First-principles data

r2SCAN+rVV10 run on Fm-3m CsF(110) on I-42d CuInSe2(110) finished: ideal work of separation (W_sep) = 0.612 J/m^2, shortest nearest-neighbour distance across the interface = 2.11 angstrom, interface dipole Δ = -2.28 eV
HSE06 + spin-orbit coupling run on AlGaN (37.5% Al)/GaN heterojunction on Al0.0625Ga0.9375N(0001) finished: conduction band lineup (GaN measured from Al0.375Ga0.625N) = -0.423 eV, calculated band gap E_g of Al0.375Ga0.625N = 3.91 eV, calculated band gap E_g of GaN = 3.23 eV
r2SCAN+rVV10 run on GaSb (110)/SnSe (100) [Pnma] junction finished: ideal work of separation (W_sep) = 0.299 J/m^2, shortest nearest-neighbour distance across the interface = 2.48 angstrom, interface dipole Δ = 0.835 eV
r2SCAN+rVV10 run on I4/mcm TiSb2(101) on P42/nmc ZrO2(001) finished: shortest nearest-neighbour distance across the interface = 1.89 angstrom, interface dipole Δ = 0.271 eV